Calculated properties

## La₃In₂Ga₂ (010) surface in C2/m, 4.1 Å thick film
DFT-HSE06 results
remark: doubtful: it includes the strain energy of another functional's geometry
surface energy: 0.96 J/m²

## CaZnAs (010) surface in C2/m, 4.2 Å thick film
HSE12s results
ionization potential: 3.22 eV

## FeCl4 in Cmmm, neutral Cl vacancy (1-fold site), 40-atom cell
HISS results
computed widest gap near the Fermi level: 1.006 eV
computed gap between filled and empty levels: 1.006 eV
net spin moment of the cell: 3 μB
largest spin moment on one atom: 4.093 μB

## LaLuAl₂O₆ in P4/mmm
DFT-HSE06 results
hole mass (harmonic mean over directions): 0.781 m_e
energy of mixing from LaAlO3 and LuAlO3 in the Pm-3m structure: 7.077 meV/atom

## VWSn (101) surface in I4/mmm, 6.2 Å thick film
AM05 results
remark: doubtful: it includes the strain energy of another functional's geometry
surface energy: 2.37 J/m²

## Mg₂Ta₂Ir₃ in R3̄m, neutral Ir vacancy (11-fold site), simulation box of 28 atoms
r2SCAN+SOC results
density of states within about 0.4 eV of the Fermi level: 0.392 states/eV per atom

## AuZn5 in P-62m, (10-10) surface, 16.5 Å film
r2SCAN+SOC results
work function: 3.83 eV

## Rh₂Pd₃ in R3̄m
DFT-PBEsol results
volume: 14.1 Å³ per atom

## Rb₃K₂LiBi₂ in R3̄m
DFT-r2SCAN results
mean electron mass: 0.13 electron masses

## VIrAl₂ in Fm3̄m
DFT-PBEsol results
net moment: 0.65 μB per atom

## HgP2 in P43212
DFT-PBEsol results
energy of formation: -0.01 eV per atom

## Ti₅Se₄ (001) surface in I4/m, 6.9 Å thick film
DFT-PBEsol results
density of states within about 0.2 eV of the Fermi level: 1.144 states/eV per atom